DFT results

Crystal	System	Functional	Remark	Gibbs energy of the reactant complex relative to the separated reactants (25 °C) [kJ/mol]	Gibbs energy of the first intermediate relative to the separated reactants (adduct, 25 °C) [kJ/mol]	Gibbs energy of the second transition state relative to the separated reactants (H transfer, 25 °C) [kJ/mol]	Gibbs energy of the second intermediate relative to the separated reactants (adduct, 25 °C) [kJ/mol]	Gibbs energy of the third transition state relative to the separated reactants (Si-O forms, 25 °C) [kJ/mol]	Gibbs energy of the third intermediate relative to the separated reactants (adduct, 25 °C) [kJ/mol]
the aqueous cleavage of the Si-N bond of SiF2-NH in the ring SiF2NH(SiH2NH)2 (a cluster model of silicon nitride) by water (helped by H3PO4)	3 further explicit waters, etchant at 1 mol/L, associative path	ωB97M-V/C-PCM//B3LYP-D4	this method missed its lab check	39.1	31.6	39.2	12.2	41.7	11.9